Simulation summary

At the r2SCAN+rVV10 level, the SF₆ adsorption complex on clean Co(0001) (undissociated, 1.19 molecules/nm²) (remark: at best metastable, as a reacted form is lower in r2SCAN+rVV10) shows a d_min(F_ads···Co_surf), nonbonded of 3.12 Å and a largest change in S–F bond distance upon adsorption of 0.006 Å.